First-principles data

Formula	Symmetry	System	Theory	Remark	Result
cubic cesium hexachlorogermanate (Cs2GeCl6)	Fm-3m, No. 225	H interstitial (H_i)	r2SCAN+rVV10 with HSE06 band edges	-	number of singly occupied orbitals in the +1 charge state 0.00; number of singly occupied orbitals in the 0 charge state 1; number of singly occupied orbitals in the -1 charge state 0.00
orthorhombic Ba2BiInSe5	Cmc21, No. 36	H interstitial (H_i)	HSE	-	ε(-/+) − Ev 1.46 eV; Ec − ε(-/+) 0.32 eV
cobalt aluminate spinel (100)	-	half a layer of Co termination above 2 O, from the bulk band edges	r2SCAN+U	-	CBM depth below vacuum 1.60 eV
triclinic Ca(H2PO4)2·H2O (010)	P-1, No. 2	H termination above half a layer of O, H, O, H and O	r2SCAN+rVV10	-	surface energy γ 0.35 J/m²
monoclinic Li3Sb2(PO4)3	P21/c, No. 14	-	r²SCAN	-	volume per atom 12.9 Å3/atom
Sr2SnO4	P42/ncm	(001) surface, ending in 2 O over 2 Sr	r²SCAN	-	occupied surface-state level above the bulk VBM 0.19 eV; tensile surface stress τ averaged over in-plane directions 0.9 N/m
diamond-cubic carbon	-	Ru interstitial migration, net charge 0, unpaired electrons: 2	r²SCAN	If the spin changes on the way, to 0 unpaired electrons, the barrier in r2SCAN could be as low as 4.01 eV; If the spin changes on the way, to 0 unpaired electrons, the barrier in HSE06 could be as low as 3.85 eV	migration barrier in all three dimensions 4.20 eV
Pd4AgBi	C2/m	Pd migration by the vacancy mechanism, path: the easiest	r2SCAN on a learned potential's paths	-	Em 0.70 eV